formula, case, theory, remark, result
4H-SiC, "Cl_C–Sc_Si center, 4H polytype, charge 0, on the C site with 4 Si at 1.89 Å and the Si site with 4 C at 1.88 to 1.89 Å, atom: Cl with 3 Si at 2.23 to 2.65 Å and 1 Sc at 2.47 Å, part of the defect", r2SCAN ΔSCF, "such values missed their lab check, which had only other elements", core-level Cl 2p binding-energy shift (relative to Cl on C's site at charge +3) -1.85 eV; initial-state part of the Cl 2p shift (relative to Cl on C's site at charge +3) -1.95 eV; final-state (screening) part of the Cl 2p shift (relative to Cl on C's site at charge +3) 0.10 eV
cuprite Cu2O, "Cl_O–V_Cu center, charge 0, atom: Cl with 3 Cu at 2.15 Å, part of the defect", r2SCAN ΔSCF, "such values missed their lab check, which had only other elements", core-level Cl 2p binding-energy shift (relative to Cl on O's site at charge +1) -1.56 eV; initial-state part of the Cl 2p shift (relative to Cl on O's site at charge +1) -1.58 eV; final-state (screening) part of the Cl 2p shift (relative to Cl on O's site at charge +1) 0.02 eV